- CuZnAl4 (I422): PET-OMAD-S (machine-learned potential) (remark: without LO-TO splitting) top optical phonon 304 cm-1
- bcc tantalum metal(111), 22.0 Å film: PBE mean distance to the nearest neighbour 2.806 Å, distance between the film's outermost nuclei 20.47 Å, shortest distance between two atoms 2.630 Å
- TaWN2 (P3m1), (11-20) surface, 9.1 Å film: LDA (remark: doubtful: it includes the strain energy of another functional's geometry) surface energy 1.73 J/m2
- palladium bromide (R-3m), sheet, 3 layers: r2SCAN work function 5.64 eV